DFT results

Q: What does r2SCAN+rVV10//rev-vdW-DF2 give for Hf(NH₂)Br₄(a) → Hf(NH)Br₄(a) + H(a) on HfN(100)-Hf/N (remark: the same calculation in rev-vdW-DF2 missed its lab check)?
A: The activation barrier from the adsorbed reactant is 1.36 eV.

Q: What does r2SCAN+rVV10//rev-vdW-DF2 give for the reaction CoCp(CO)2* → CoCp(CO)* + CO* on Si-terminated CoSi2(111) precovered with 8.1 Cl per nm² (cell cross-section 1.49 nm^2) (remark: the same calculation in rev-vdW-DF2 missed its lab check on clean surfaces' barriers; the surface itself rearranges)?
A: The activation barrier from the adsorbed reactant is 1.21 eV and the energy of the transition state relative to the gas-phase reactant is 0.67 eV.